Calculated properties

Ti₃RePd₂ (P4/mmm, No. 123), with the lattice vectors of Ti₃ReNi₂ by HSE06 hybrid DFT -> density of states within about 0.2 eV of the Fermi level 0.651 states/eV per atom
Ti3HfC2N2 (Cmmm), on the lattice of Ti3NbC2N2 by r2SCAN+SOC -> density of states within about 0.2 eV of the Fermi level 0.303 states/eV per atom
Al₂B₄N₃P₃ (C222, No. 21) by HSE06 hybrid DFT (remark: doubtful: it includes the strain energy of another functional's geometry) -> energy of formation -0.43 eV/atom
CoAs2O6 (P-31m) by DFT (PBEsol) (remark: not the ground state) -> lowest optical phonon at the zone centre (negative if imaginary) 170.1 cm⁻¹